Simulation summary

the Σ83 (992)[1-10] symmetric tilt grain boundary in bcc W by LAK + Landauer transport (remark: the same calculation in r2SCAN missed its lab check) => specific resistance 1.50 fΩ m², mean electron reflection probability 51.5 %, Landauer conductance per area 0.3431 ×10¹⁵ S/m²
fcc Cu(111)/bcc W(110)/fcc Cu(111) trilayer with a spacer 2 atomic planes thick, layers given from bottom to top, coincidence supercell of 9:7:9 surface cells, strain ≤ 1.7%, close-packed directions rotated by 7° then 7° from one crystal to the next, both leads in the same orientation by LAK + Landauer transport (remark: the same calculation in r2SCAN missed its lab check on sharp joins of pure metals; an idealized interface) => specific resistance 0.846 fΩ m², mean electron reflection probability 48.5 %, Landauer conductance per area 0.5735 ×10¹⁵ S/m²
bcc V(110) / bcc Mo(110) junction, ordered bottom → top, strained ≤2.8%, close-packed directions in parallel by LAK + Landauer transport (remark: the same calculation in r2SCAN missed its lab check; an idealized interface) => specific resistance 0.658 fΩ m², mean electron reflection probability (incident from the lower V) 61.3 %, mean electron reflection probability (incident from the upper Mo) 37.4 %, Landauer conductance per area 0.7494 ×10¹⁵ S/m²
stacking fault on (1 1 0) with displacement vector 1/4[1 -1 1] in C11b MoSi2 by PBEsol + Landauer transport (remark: the same calculation in r2SCAN missed its lab check on pure metals' clean boundaries; sensitive to the cell, as the crystal has few channels) => specific resistance 36.7 fΩ m², mean electron reflection probability 81.7 %, Landauer conductance per area 0.02224 ×10¹⁵ S/m²
the (41-53) twin boundary in hcp Ru by PBEsol + Landauer transport (remark: the same calculation in r2SCAN missed its lab check) => specific resistance 0.655 fΩ m², mean electron reflection probability 50.4 %, Landauer conductance per area 0.7697 ×10¹⁵ S/m²
Σ13 (320)[001] symmetric tilt grain boundary in CsCl-type RhAl by LAK + Landauer transport (remark: the same calculation in r2SCAN missed its lab check on pure metals' clean boundaries) => specific resistance 4.31 fΩ m², mean electron reflection probability 63.9 %, Landauer conductance per area 0.1483 ×10¹⁵ S/m²
Σ3 (112)[1-10] symmetric tilt grain boundary in fcc Al by r2SCAN + Landauer transport (remark: this method missed its lab check) => specific resistance 0.341 fΩ m², mean electron reflection probability 32.6 %, Landauer conductance per area 0.9562 ×10¹⁵ S/m²
Cu/N/Cu sandwich with fcc (111) leads and an N coverage of 3 atoms/nm², layers listed bottom to top, parallel close-packed rows, the two electrodes aligned by r2SCAN + Landauer transport (remark: this method missed its lab check on sharp joins of pure metals; an idealized interface) => specific resistance 0.542 fΩ m², mean electron reflection probability 37.7 %, Landauer conductance per area 0.6951 ×10¹⁵ S/m²
the Σ67 (972)[-111] symmetric tilt grain boundary in fcc Ir by LAK + Landauer transport (remark: the same calculation in r2SCAN missed its lab check) => specific resistance 0.509 fΩ m², mean electron reflection probability 50.3 %, Landauer conductance per area 0.9866 ×10¹⁵ S/m²
asymmetric 48.6° grain boundary (2 -5 0)/(-14 -1 8) (Σ87) in bcc Mo by PBEsol + Landauer transport (remark: the same calculation in r2SCAN missed its lab check) => specific resistance 0.858 fΩ m², mean electron reflection probability (incident from the (2 -5 0) grain) 52.3 %, mean electron reflection probability (incident from the (-14 -1 8) grain) 51.3 %, Landauer conductance per area 0.6034 ×10¹⁵ S/m²
fcc-Rh Σ9(221) GB (symmetric tilt, [1-10] axis) by LAK + Landauer transport (remark: the same calculation in r2SCAN missed its lab check) => specific resistance 0.398 fΩ m², mean electron reflection probability 47.6 %, Landauer conductance per area 1.195 ×10¹⁵ S/m²
Ir2Si-terminated MnP-type IrSi(101) / 7 atomic planes of N-terminated rock-salt TiN(111) / Ir2Si-terminated MnP-type IrSi(101) junction, layers given from bottom to top, coincidence supercell of 4:14:4 surface cells, strain ≤ 1.5%, close-packed directions rotated by 9° then 9° from one crystal to the next, both leads in the same orientation by r2SCAN + Landauer transport (remark: this method missed its lab check on sharp joins of pure metals; an idealized interface; may not be converged) => specific resistance 11.4 fΩ m², mean electron reflection probability 73.8 %, Landauer conductance per area 0.06487 ×10¹⁵ S/m²
the hcp Ru(0001) / 14.7 O atoms per nm² / CsCl-type NiAl(110) junction, listed from the bottom up, matched at 13:7 surface cells, strained by up to 1.1%, close-packed rows parallel by r2SCAN + Landauer transport (remark: this method missed its lab check on sharp joins of pure metals; an idealized interface; a lower structure may exist) => specific resistance 2.78 fΩ m², mean electron reflection probability (incident from the lower Ru) 83.4 %, mean electron reflection probability (incident from the upper NiAl) 72.7 %, Landauer conductance per area 0.2810 ×10¹⁵ S/m²
melt-quenched TaN interlayer about 20 Å thick between bcc Mo(110) electrodes, lowest total energy among 3 small samples, stack order bottom → top, close-packed rows aligned parallel by r2SCAN + Landauer transport (remark: this method missed its lab check on sharp joins of pure metals; a learned potential made the glass) => specific resistance 8.51 fΩ m², mean electron reflection probability 90.8 %, Landauer conductance per area 0.1067 ×10¹⁵ S/m²
twin boundary in NiSi (MnP-type, twin plane (102)) by LAK + Landauer transport (remark: the same calculation in r2SCAN missed its lab check on pure metals' clean boundaries) => specific resistance 1.09 fΩ m², mean electron reflection probability 38.8 %, Landauer conductance per area 0.3558 ×10¹⁵ S/m²
C54 TiSi2(001) / CsCl-type RhAl(110) junction, bottom layer first, surface-cell ratio 5:8, at most 1% strain, each crystal's close-packed direction rotated by 23° relative to that of the one below, lattice parameters ordered a < b < c by PBEsol + Landauer transport (remark: the same calculation in r2SCAN missed its lab check on sharp joins of pure metals; an idealized interface) => specific resistance 4.71 fΩ m², mean electron reflection probability (incident from the lower TiSi2) 72.3 %, mean electron reflection probability (incident from the upper RhAl) 65.3 %, Landauer conductance per area 0.1460 ×10¹⁵ S/m²
(1 2 1) fault in CsCl-type IrAl whose displacement vector moved from the antiphase value 1/2[1 -1 1] to roughly [0.34 -0.32 0.29] by PBEsol + Landauer transport (remark: the same calculation in r2SCAN missed its lab check on pure metals' clean boundaries; it slid to another displacement vector as it relaxed) => specific resistance 4.97 fΩ m², mean electron reflection probability 62.0 %, Landauer conductance per area 0.1247 ×10¹⁵ S/m²
fcc Cu(111) / L12 Zr3Al(111) junction, sequence from the lowest layer up, 19:3 near-coincidence of surface cells, strains within 1.4%, 7° rotation between one crystal's close-packed rows and the next's by LAK + Landauer transport (remark: the same calculation in r2SCAN missed its lab check on sharp joins of pure metals; an idealized interface) => specific resistance 1.77 fΩ m², mean electron reflection probability (incident from the lower Cu) 72.5 %, mean electron reflection probability (incident from the upper Zr3Al) 36.4 %, Landauer conductance per area 0.3082 ×10¹⁵ S/m²
the CsCl-type RuAl(110) / CsCl-type IrAl(110) junction, listed from the bottom up, strained by up to 0.2%, close-packed rows parallel by PBEsol + Landauer transport (remark: the same calculation in r2SCAN missed its lab check on sharp joins of pure metals; an idealized interface) => specific resistance 3.78 fΩ m², mean electron reflection probability (incident from the lower RuAl) 87.2 %, mean electron reflection probability (incident from the upper IrAl) 45.9 %, Landauer conductance per area 0.1759 ×10¹⁵ S/m²
the fcc Cu(111) / D513 Cu2Al3(11-20) junction, listed from the bottom up, matched at 20:3 surface cells, strained by up to 1.6%, each crystal's close-packed rows turned from the last one's by 13° by r2SCAN + Landauer transport (remark: this method missed its lab check on sharp joins of pure metals; an idealized interface) => specific resistance 1.10 fΩ m², mean electron reflection probability (incident from the lower Cu) 63.1 %, mean electron reflection probability (incident from the upper Cu2Al3) 27.4 %, Landauer conductance per area 0.4125 ×10¹⁵ S/m²
heterophase boundary joining fcc Rh(111) to C2/m-structured CuAl(010), sequence from the lowest layer up, 11:1 near-coincidence of surface cells, strains within 2.4%, 5° rotation between one crystal's close-packed rows and the next's by LAK + Landauer transport (remark: the same calculation in r2SCAN missed its lab check on sharp joins of pure metals; an idealized interface; a lower structure may exist) => specific resistance 1.19 fΩ m², mean electron reflection probability (incident from the lower Rh) 80.0 %, mean electron reflection probability (incident from the upper CuAl) 27.7 %, Landauer conductance per area 0.4506 ×10¹⁵ S/m²
the bcc W(110) / 7 atomic planes of bcc Ta(110) / bcc W(110) junction, listed from the bottom up, strained by up to 2.7%, close-packed rows parallel by r2SCAN + Landauer transport (remark: this method missed its lab check on sharp joins of pure metals; an idealized interface) => specific resistance 1.20 fΩ m², mean electron reflection probability 49.0 %, Landauer conductance per area 0.4070 ×10¹⁵ S/m²
bcc Mo(001) / Al-terminated CsCl-type NiAl(001) junction, sequence from the lowest layer up, 4:5 near-coincidence of surface cells, strains within 0.8%, 27° rotation between one crystal's close-packed rows and the next's by LAK + Landauer transport (remark: the same calculation in r2SCAN missed its lab check on sharp joins of pure metals; an idealized interface) => specific resistance 2.02 fΩ m², mean electron reflection probability (incident from the lower Mo) 71.3 %, mean electron reflection probability (incident from the upper NiAl) 65.8 %, Landauer conductance per area 0.3395 ×10¹⁵ S/m²
Σ51 (117)[1-10] symmetric tilt grain boundary in fcc Ag by PBEsol + Landauer transport (remark: the same calculation in r2SCAN missed its lab check) => specific resistance 0.124 fΩ m², mean electron reflection probability 9.69 %, Landauer conductance per area 0.7790 ×10¹⁵ S/m²
bcc Mo(110) / 4 atomic planes of W2N (fcc metal with ordered N in half of its octahedral holes)(001) / bcc Mo(110) junction, bottom/middle/top, surface cell ratio 8:3:8, ε_max = 2.6%, in-plane rotation of close-packed rows between adjacent crystals 8° (lower interface), 8° (upper interface) by LAK + Landauer transport (remark: the same calculation in r2SCAN missed its lab check on sharp joins of pure metals; an idealized interface; a layer is distorted or partly rebuilt; a lower structure may exist) => specific resistance 2.54 fΩ m², mean electron reflection probability 73.8 %, Landauer conductance per area 0.2900 ×10¹⁵ S/m²
(22-41) twin boundary in WC-type WC by PBEsol + Landauer transport (remark: the same calculation in r2SCAN missed its lab check on pure metals' clean boundaries) => specific resistance 12.0 fΩ m², mean electron reflection probability 78.5 %, Landauer conductance per area 0.06528 ×10¹⁵ S/m²
Si-terminated fluorite NiSi2(111) / 4 atomic planes of hcp Ru(0001) / Si-terminated fluorite NiSi2(111) junction, layers given from bottom to top, coincidence supercell of 7:13:7 surface cells, strain ≤ 2.2%, close-packed directions rotated by 5° then 5° from one crystal to the next, both leads in the same orientation by LAK + Landauer transport (remark: the same calculation in r2SCAN missed its lab check on sharp joins of pure metals; an idealized interface) => specific resistance 4.54 fΩ m², mean electron reflection probability 72.4 %, Landauer conductance per area 0.1596 ×10¹⁵ S/m²
a fault with a vector of about [0.32 -0.5 0.18], which began as the Al-rich antiphase boundary on (1 0 1) with displacement vector 1/2[1 -1 0] in L12 Al3Sc by LAK + Landauer transport (remark: the same calculation in r2SCAN missed its lab check on pure metals' clean boundaries; it slid to another displacement vector as it relaxed) => specific resistance 0.751 fΩ m², mean electron reflection probability 30.0 %, Landauer conductance per area 0.3996 ×10¹⁵ S/m²
7 atomic planes of B1 TiN(111), Ti-terminated, between CsCl-type RuAl(110) electrodes, bottom/middle/top, surface cell ratio 6:10:6, ε_max = 1.6%, in-plane rotation of close-packed rows between adjacent crystals 19° (lower interface), 19° (upper interface) by r2SCAN + Landauer transport (remark: this method missed its lab check on sharp joins of pure metals; an idealized interface) => specific resistance 3.37 fΩ m², mean electron reflection probability 82.1 %, Landauer conductance per area 0.2437 ×10¹⁵ S/m²
fcc Ir(111)/bcc Nb(110)/fcc Ir(111) trilayer with a spacer 4 atomic planes thick, layers given from bottom to top, coincidence supercell of 6:5:6 surface cells, strain ≤ 0.8%, close-packed directions rotated by 19° then 19° from one crystal to the next, both leads in the same orientation by PBEsol + Landauer transport (remark: the same calculation in r2SCAN missed its lab check on sharp joins of pure metals; an idealized interface) => specific resistance 1.41 fΩ m², mean electron reflection probability 73.0 %, Landauer conductance per area 0.5183 ×10¹⁵ S/m²
B at 7.9 atoms per nm² sandwiched by CsCl-type RuAl(110) on either side, layers listed bottom to top, close-packed directions aligned by LAK + Landauer transport (remark: the same calculation in r2SCAN missed its lab check on sharp joins of pure metals; an idealized interface) => specific resistance 1.30 fΩ m², mean electron reflection probability 63.8 %, Landauer conductance per area 0.4907 ×10¹⁵ S/m²
asymmetric 35.4° grain boundary (1 -4 1)/(-11 -4 5) (Σ27) in bcc Nb by PBEsol + Landauer transport (remark: the same calculation in r2SCAN missed its lab check; may depend on the cell's size; a form of nearly equal energy has another resistance; may not be converged) => specific resistance 0.667 fΩ m², mean electron reflection probability (incident from the (1 -4 1) grain) 56.4 %, mean electron reflection probability (incident from the (-11 -4 5) grain) 55.9 %, Landauer conductance per area 0.8417 ×10¹⁵ S/m²